Calculated properties

1. free-standing (111) slab of polar orthorhombic (Pca21) HfO2 with 5 cation layers, polar axis along c, 1 HCl adsorbed on each surface per 45 Å² cell: one-shot HSE06 on r2SCAN+rVV10 orbitals and geometries (remark: not checked against measurements; includes the effect of the field from its faces' net charge) excess energy per surface area (mean of both faces, relative to the crystal and free HCl at 0 K) 0.738 J/m², energy relative to the bulk monoclinic (P21/c) phase and free HCl at 0 K 278.9 meV per cation, energy change from the bare film (per HCl taken up, negative if favorable) -1.733 eV
2. substrate-free ZrO2 film 8 cation layers thick, cut parallel to the (001) plane of the tetragonal P42/nmc crystal, 3.6 × 3.6 × 5.2 Å cell setting, bare surfaces, lateral lattice parameters relaxed, areas from the unrelaxed slab: PBEsol on r2SCAN+rVV10 geometries (remark: not checked against measurements; the film left that phase as it relaxed, and what it became depends on the search) excess energy per surface area (mean of both faces, relative to the crystal) 0.971 J/m², energy relative to the bulk monoclinic (P21/c) phase 274.4 meV per cation, magnitude of the difference between its faces' vacuum levels 0.00 eV
3. free-standing (101) slab of polar orthorhombic (Pca21) Hf0.5Zr0.5O2 with 8 cation layers, polarization along c, alternating Hf/Zr cation planes, biaxially strained by +3%, bare surfaces: r2SCAN on r2SCAN+rVV10 geometries (remark: not checked against measurements; includes the effect of the field from its faces' net charge; it may have no barrier to the lower form; only metastable) excess energy per surface area (mean of both faces, relative to the equally strained crystal) 1.753 J/m², energy relative to the bulk monoclinic (P21/c) phase without strain 640.6 meV per cation